First-principles data

With BLYP, we obtain for a neutral Ca vacancy (V_{Ca}) in tetragonal Sr3CaZn2 [P4/mmm] (24 atoms/cell) a DOS within ~0.4 eV of EF of 0.837 states/eV per atom.

Experimentally, GaP0.8As0.2 (alloy, F-43m) has a smallest direct gap of 2.44 eV (polycrystal, 1e+17 carriers per cm³, 300 K, electroreflectance). Calculations on the (100) surface of Ga5P4As [I-4m2] (7.8 Å film) with DFT (PBEsol) yield a computed min. direct gap of 1.483 eV.

With HISS, we obtain for the (1 0 0) face of tetragonal PdNiAu6 [I4/mmm] (film thickness 4.0 Å) a magnetic moment of 0.13 μB per atom.

With DFT-LDA, we obtain for In2AlGa3P4As2 [C2] (remark: doubtful: it includes the strain energy of another functional's geometry) an enthalpy of formation of -0.34 eV per atom.

With MACE-MPA-0 (machine-learned potential), we obtain for monoclinic OsAlO4 [P2_1/c] a volume of 10.0 A^3/atom.

Calculations on the (11-20) surface of HgGaSbTe [R3m] (11.1 Å film) with N12-SX (remark: doubtful: it includes the strain energy of another functional's geometry) yield a γ_surf of 0.26 J/m2.

With HSE06 hybrid DFT, we obtain for the (1 0 0) face of tetragonal YTe2 [P4/nmm] (film thickness 19.7 Å) a vacuum work function of 5.48 eV.

Calculations on the (1 0 0) face of tetragonal CaZn2AlSi [I-4m2] (film thickness 8.0 Å) with rev-vdW-DF2 yield a vacuum work function of 4.23 eV.

With HSE06 hybrid DFT, we obtain for an In dopant on a Ga site (In_{Ga}) (8-fold site) in rhombohedral MgCo4Ga3 [R-3m] (site fraction 1/12) an energy of substitution of 1.36 eV.

With HSE06 hybrid DFT, we obtain for a neutral O vacancy (V_{O}) (2-fold site) in tetragonal RbNaTa2O6 [P4/mmm] (30 atoms/cell) (remark: doubtful) a total magnetization of the cell of 0.500 μ_B and a maximum site-projected spin moment of 0.087 μ_B.

When AgCl (Fm-3m) is measured, the electron affinity is 3 eV. With DFT (PBEsol), we obtain for the (001) surface of rock-salt AgCl [Fm-3m] (16.3 Å film) a CBM depth below vacuum of 4.55 eV.

With DFT (PBEsol), we obtain for the (0 0 1) face of orthorhombic In2HfO5 [Cmcm] (film thickness 5.4 Å) an ionization energy of 5.48 eV.

Calculations on an Al dopant on a Pt site (Al_{Pt}) in hexagonal Fe2CoPt [P-6m2] (25% Al-doped) with DFT (PBEsol) yield an a-axis lattice constant of 2.597 Å, a cell length c of 8.280 Å, a ⟨d⟩ from the doped site to its 12 NNs of 2.626 Å and a relative variation of the volume per atom of -1.996 %.

With DFT (PBEsol), we obtain for tetragonal K3CdH5 [I4/mcm] a crystallographic density Dx of 2.383 g/cc, a mean nearest-neighbour distance of 2.227 Å, an a-axis lattice constant of 7.520 Å, a cell length c of 11.57 Å and an average nearest-neighbor distance around Cd (CN = 4) of 1.814 Å.

With r2SCAN meta-GGA, we obtain for a neutral S-on-Se antisite defect (S_{Se}) (next to 3 Pt) in trigonal Sn3PtS6Se2 [P3m1] (pure-element reservoirs, 36-atom supercell) (remark: doubtful: it includes the strain energy of another functional's geometry) an E_form of -0.06 eV.

With HSE06 hybrid DFT, we obtain for D019 WIr3 a computed energy gap of 0.00 eV.

Calculations on orthorhombic Mn4VPtC2 [Immm] with AM05 (remark: doubtful: it includes the strain energy of another functional's geometry) yield an excess enthalpy over a mechanical mixture of Immm V5PtC2 and Immm Mn5PtC2 of -221.3 meV/atom.

Calculations on the (0 0 1) face of orthorhombic KCuS [Pnma] (film thickness 12.4 Å) with PBEsol+D3 yield an ionization energy of 3.61 eV.

With DFT (PBEsol), we obtain for a (10-10) film of Be3N2 (about 7 Å thick, with Zn for the outermost Be) a computed min. direct gap of 1.695 eV.

Calculations on orthorhombic FeSbTe [Pnma] with PET-OMat-S (machine-learned potential) (remark: not the ground state) yield a volume of 29.3 A^3/atom.

With PBEsol+D3, we obtain for the (1 0 0) face of tetragonal KInTe2 [I4/mcm] (film thickness 8.6 Å) an ionization energy of 5.39 eV.

With DFT (PBEsol), we obtain for TaNb2WCo12 [P3m1] a DOS within ~0.4 eV of EF of 0.986 states/eV per atom.

With vdW-DF3-opt2, we obtain for the (010) surface of Ga3Al2N2Sb3 [Cm] (5.7 Å film) (remark: doubtful: it includes the strain energy of another functional's geometry) a γ_surf of 0.41 J/m2.

Calculations on a neutral Hf vacancy (Vac_{Hf}) in trigonal Ba3Hf2VO9 [P-3m1] (30 atoms/cell) with r2SCAN meta-GGA yield a spin polarization near the Fermi level of -30.44 %.

With DFT (PBEsol), we obtain for trigonal MgCdCuZn3O6 [P3] a magnetic moment of 0.08 μB per atom.

With PET-OMat-S+D3(BJ) (machine-learned potential), we obtain for monoclinic Sn3GeS4Se4 [Pm] a shear modulus (VRH average) of 17.15 GPa, a polycrystalline Young's modulus (Hill) of 43.98 GPa and a ν_VRH of 0.282.

Calculations on a Cl dopant on a Se site (Cl_{Se}) in rhombohedral MgCd6SeTe6 [R3m] (site fraction 1/4) with DFT (PBEsol) yield a computed widest gap in the density of states around EF of 0.544 eV and a computed HOMO-LUMO gap of 0.000 eV.

With r2SCAN meta-GGA, we obtain for rhombohedral Mo3AsP2 [R32] a DOS within ~0.4 eV of EF of 0.407 states/eV per atom and an excess enthalpy over a mechanical mixture of P-6m2 MoP and P-6m2 MoAs of 18.88 meV/atom.

With rVV10, we obtain for a neutral Pt vacancy (V_{Pt}) (next to 3 Se and 3 Te) in trigonal Pt3TeS2Se3 [P3m1] (36 atoms/cell) a DOS within ~0.4 eV of EF of 0.343 states/eV per atom.

With HSE06 hybrid DFT, we obtain for the (11-20) face of rhombohedral BaMgAuZn [R3m] (film thickness 9.4 Å) a DOS within ~0.2 eV of EF of 0.571 states/eV per atom.

Calculations on a Ge dopant on an Al site (Ge_{Al}) in trigonal Sr3TaAl2O9 [P-3m1] (site fraction 1/6) with TM (remark: doubtful: it includes the strain energy of another functional's geometry) yield an energy of substitution of 1.81 eV.

Calculations on cubic TiPdNiAl [F-43m] with HSE06 hybrid DFT yield a DOS within ~0.4 eV of EF of 0.551 states/eV per atom.